Computed values

Q: What does HISS give for H_i close to the Ge(110)–GeO2 boundary (1.3 Å into the amorphous GeO2 from interface 2, bonded to 1 O at charge +1, bonded to 1 O at charge -1, Fermi level at the VBM of Ge, against H2 molecules) (remark: one site in one model; the H stays a proton, with its electrons on the stack's own atoms; its depth differs with its charge; not checked against measurements)?
A: The formation energy (charge -1) is 1.68 eV.

Q: What does r2SCAN+rVV10//rev-vdW-DF2 give for Zr(cyclo[CCHCHCHCH])Cl3 adsorbed on Al-terminated D023-ZrAl3(110) (remark: the same calculation in rev-vdW-DF2 missed its lab check)?
A: The formation energy (against Zr(s), CH4(g), HCl(g) and H2(g)) is -0.94 eV.

Q: What does rev-vdW-DF2 give for adsorbed CH on the Si-terminated (10-12) surface of TaSi2 at a preadsorbed Si coverage of 15.7 atoms nm⁻² (slab area 1.53 × 10⁻¹⁴ cm² per cell) (remark: this method missed its lab check on clean surfaces; the surface itself rearranges; the layer rearranges into a higher form than its reference, and a lower one may exist; an adsorbed state may be short-lived; the layer has a lower arrangement that the search missed; the layer is metastable)?
A: The formation energy (against CH4(g) and H2(g)) is 0.62 eV and the change in adsorption energy from the clean surface (positive if weaker) is -0.09 eV.

Q: What does r2SCAN+rVV10//rev-vdW-DF2 give for SiHOC(CH3)(CHC(CH3)(O)) on Rh(100) (remark: the same calculation in rev-vdW-DF2 missed its lab check; some starts fell apart, so it may be short-lived)?
A: The formation energy (against CH4(g), H2O(g), SiH4(g) and H2(g)) is 1.60 eV.

Q: What does r2SCAN give for H_i close to the Si(001)–Si2N2O boundary (interface 1, 0.5 Å into the Si, coordinated by 1 Si in charge state +1 and 1 Si in charge state -1, Fermi level at the valence-band maximum of Si, relative to the H2 molecule) (remark: one site in one model; not converged with the cell's size; not checked against measurements)?
A: The formation energy (charge -1) is 1.15 eV.

Task: estimate the optB88-vdW//rev-vdW-DF2 result for CH3CH(CH2)CH3 adsorbed on Al-terminated θ-CuAl2(001) precovered with 2.7 (Cp) per nm² (slab area 1.83 × 10⁻¹⁴ cm² per cell) (remark: the same calculation in rev-vdW-DF2 missed its lab check on clean surfaces; the layer rearranges into a higher form than its reference, and a lower one may exist).
Answer: formation energy (against CH4(g) and H2(g)) 2.65 eV

Q: What does optB88-vdW//rev-vdW-DF2 give for NH2 adsorbed on Ru(0001) precovered with 2.9 PF3 per nm² (1.02 nm² cell) (remark: the same calculation in rev-vdW-DF2 missed its lab check on clean surfaces)?
A: The formation energy (against NH3(g) and H2(g)) is -0.82 eV and the change in adsorption energy from the clean surface (positive if weaker) is -0.09 eV.

Q: What does r2SCAN+rVV10//rev-vdW-DF2 give for SiHI2(ads) on NbSi2(10-12) (Si-term., 7.8 CH3O/nm² preadsorbed) (slab area 1.53 × 10⁻¹⁴ cm² per cell) (remark: the same calculation in rev-vdW-DF2 missed its lab check on clean surfaces; the surface itself rearranges; includes a transfer of charge that depends on the cell, and is probably overstated)?
A: The formation energy (against HI(g), SiH4(g) and H2(g)) is -1.09 eV.

Task: estimate the RPBE//rev-vdW-DF2 result for Al(N(CH3)2) adsorbed on Al/Cu-terminated η2-CuAl(001) (axes b < c < a) (remark: the same calculation in rev-vdW-DF2 missed its lab check).
Answer: formation energy (against Al(s), CH4(g), NH3(g) and H2(g)) 1.83 eV

Q: What does r2SCAN+rVV10//rev-vdW-DF2 give for the SiH2N(C(CH3)(NCH3))(CH3) adsorbate on Co–Si-terminated CoSi2(110) (remark: the same calculation in rev-vdW-DF2 missed its lab check)?
A: The formation energy (against CH4(g), NH3(g), SiH4(g) and H2(g)) is 2.34 eV.

Task: estimate the HSE06 result for interstitial O near the interface of SiO2 on 4H-SiC(1-100) (0.1 Å into the amorphous SiO2 from interface 2, bonded to 1 C + 2 Si at charge +2, bonded to 2 Si at charge -2, Fermi level at the VBM of 4H-SiC, against O2 molecules) (remark: one site in one model; not checked against measurements).
Answer: formation energy (charge +2) -2.57 eV, formation energy (charge +1) -2.29 eV and formation energy (charge 0) -1.30 eV

Task: estimate the RPBE//rev-vdW-DF2 result for CHC(C)CH(O)CC adsorbed on Ir(100) (remark: the same calculation in rev-vdW-DF2 missed its lab check).
Answer: formation energy (against CH4(g), H2O(g) and H2(g)) 10.62 eV

Q: What does r2SCAN give for interstitial H near the interface of HfO2 on GaAs(110) (6.2 Å into the GaAs from interface 2, the lower (110) face of GaAs against HfO2, bonded to 1 As + 1 Ga at charge +1, bonded to 1 Ga at charge -1, Fermi level at the VBM of GaAs, against H2 molecules) (remark: one site in one model; its depth differs with its charge; not checked against measurements)?
A: The formation energy (charge +1) is 0.96 eV.

Q: What does HSE06 give for an Al vacancy near the interface of pseudomorphic Al0.25Ga0.75N on GaN(0001) (6.1 Å into the Al0.25Ga0.75N from interface 2, the N face, (000-1), of GaN against Al0.25Ga0.75N, at a site bonded to 4 N, Fermi level at the VBM of GaN, against fcc Al) (remark: one site in one model; a broken-symmetry spin state; a hybrid's energy for a metal is a doubtful reference; not checked against measurements)?
A: The formation energy (charge +1) is 9.08 eV.

Q: What does optB88-vdW//rev-vdW-DF2 give for AlHI(ads) on NiAl(100) with Al termination (remark: the same calculation in rev-vdW-DF2 missed its lab check; some starts fell apart, so it may be short-lived)?
A: The formation energy (against Al(s) and HI(g)) is -2.63 eV.

Task: estimate the optB88-vdW//rev-vdW-DF2 result for Hf(HF)NF3 on the mixed hafnium/nitrogen-terminated HfN (100) surface (remark: the same calculation in rev-vdW-DF2 missed its lab check).
Answer: formation energy (against Hf(s), HF(g), NH3(g) and H2(g)) -9.72 eV